DFT results

r2SCAN predicts that AgPd₇S₈ (P2/m, No. 10) has a magnetic moment of 0.0 Bohr magnetons per atom. r2SCAN predicts that Mg₂TiO₃ (R3m, No. 160) has a density of 4.27 g/cm^3 and a cohesive energy per atom of 5.61 eV atom⁻¹. r2SCAN predicts that Y₂HfN₂ (P3̄m1, No. 164) has a heat of formation of -1.5 eV atom⁻¹. r2SCAN predicts that Sc₂Ta₃C₅ (C2/m, No. 12) has a shear modulus of 208 GPa and a modulus of elasticity in tension of 496 GPa. r2SCAN gives MnNiRh₂Ga₂ (Immm, No. 71) a magnetic moment of 0.8 Bohr magnetons per atom. HSE06 predicts that Cu₆GeSi₂S₉ (P1, No. 1) has a computed band gap Eg of 1.6 eV. HSE06 gives Bi₂₃IrO₃₆ (P1, No. 1) a computed energy gap including spin-orbit interaction of 1.90 eV. HSE06 predicts that Ga₃AsS₃ (Cmc2₁, No. 36) has a computed band gap Eg of 2.6 eV. r2SCAN predicts that the (110) surface plane of TaNb₃₈O₄₀ (P1, No. 1) has a surface energy per unit area of 1.7 J m-2. r2SCAN gives the (001) surface of NiPtGeSi (P21/m) (no spin) a surface energy per unit area of 1.3 J m-2. a learned potential, on slabs that it relaxed and DFT didn't gives K₂TlIn₉Ga₆O₂₄ (C2/m, No. 12) a weighted surface energy ⟨γ⟩ from the Wulff construction (slabs optimised with an ML potential, not with DFT) of 0.76 J m-2, an area fraction of the dominant facet family in the Wulff shape (MLIP-relaxed slabs, no DFT relaxation) of 60 %, an equilibrium crystal shape (ECS) flatness (slabs relaxed by ML potential, not DFT) of 2.73, an equilibrium morphology elongation (slabs optimised with an ML potential, not with DFT) of 1.01 and an ECS sphericity from MLFF-relaxed slabs without DFT relaxation of 0.74. r2SCAN+U+rVV10 gives Bi₃CuO₅ (P2₁/m, No. 11) a heat of formation of -1.1 eV atom⁻¹. r2SCAN gives Heusler Ru2MnSi (Fm-3m) a density of 9.30 g/cm^3, a cohesive energy per atom of 5.69 eV atom⁻¹ and a total density of states (TDOS) at EF of 0.49 per eV per atom. PBEsol gives the (112̄0) surface plane of TlLaO(CO₃) (P6̄m2, No. 187) a surface energy per unit area of 0.4 J m-2. r2SCAN+U predicts that NiAlO(AsO₄) (C2/c, No. 15) has a heat of formation of -2.0 eV atom⁻¹. r2SCAN predicts that Li₂CdTiO₄ (I4̄2m, No. 121) has a heat of formation of -2.4 eV atom⁻¹. r2SCAN predicts that HgUO4 (Cmmm) has a heat of formation of -2.3 eV atom⁻¹. r2SCAN predicts that CsSm63 (Fm-3m) (remark: 4f moments left out) has a magnetic moment of 0.0 Bohr magnetons per atom. r2SCAN predicts that Cu₂Ni₂VW₃O₁₆ (P1, No. 1) (remark: the magnetic order is undecided) has a magnetic moment of 0.0 Bohr magnetons per atom. Boltzmann equation in r2SCAN+rVV10, with Cd's mass set to 200.6 gives Hg₂Cd₂TeSe₃ (C2, No. 5) (temperature: 300, mass of: Cd, mass: 200.6) a relative coherence contribution to the lattice thermal conductivity at 300 K (BTE, r2SCAN, one element's mass changed) of 18.88 %, a r2SCAN BTE 4ph share of heat-carrying phonon scattering at T = 300 K with mass substitution on one element of 46.2 %, a Λ50 at 300 K (phonon BTE, r2SCAN, mass of one element changed) of 4.5 nm, a κph,a (300 K, r2SCAN BTE, modified mass for one atomic species) of 0.50 W m⁻¹ K⁻¹, a κL along b at 300 K (r2SCAN, phonon BTE, modified mass for one element) of 0.54 W m⁻¹ K⁻¹ and a r²SCAN Boltzmann transport lattice thermal conductivity κ_lat along c at 300 K with an artificial mass for one element of 0.48 W m⁻¹ K⁻¹. r2SCAN+rVV10 predicts that BaAc₆Sb₄Te₂Se (I4/mmm, No. 139) has a density of 7.26 g/cm^3, an E_compound − E_competing phases of 31 meV atom⁻¹, a cohesive energy per atom of 4.87 eV atom⁻¹ and a total density of states (TDOS) at EF of 0.28 per eV per atom. PBEsol gives Hf₈Ti₈C₇N₈ (R3̄m, No. 166) a density of 9.69 g/cm^3, an E_compound − E_competing phases of 63 meV atom⁻¹ and a total density of states (TDOS) at EF of 0.28 per eV per atom. r2SCAN+rVV10 gives the (001) surface of scheelite-type ScVO4 (I41/a) a semilocal IP of 8.05 eV and an electron affinity χ from a semilocal functional of 5.29 eV. r2SCAN predicts that the (100) surface plane of AgMg₈Hg₇Te₁₆ (P4̄, No. 81) has a surface energy per unit area of 0.3 J m-2.